Task: estimate the rev-vdW-DF2 result for the band of the O-H stretch of hydrogen-bonded OH bonded to Si (one mode per cell) at the reacting site after the step O-HfCl(OH)2* + H2O → O-Hf(OH)3* + HCl (earlier: HfCl4 binds at O-H and loses Cl as HCl, then H2O replaces the grafted group's Cl with OH, releasing HCl (twice)) on α-cristobalite SiO2(101) with 4.9 single silanols per nm² (1.6 nm² cell) (remark: not checked against measurements; the product may have lower forms).
Answer: surface-normal component of the infrared intensity per cell 190 km/mol